Al1 Mo2 N4 W1(010) surface in Cm, 6.2 Å film / GGA-PBE / calculated bandgap energy: 0.17 eV
magnesium monoxide(110) surface in Fm-3m, 6.0 Å film / GGA-PBEsol / E_vac − E_VBM: 4.75 eV [lab value: MgO (Fm-3m): ionisation energy 6.7 eV (MIES)]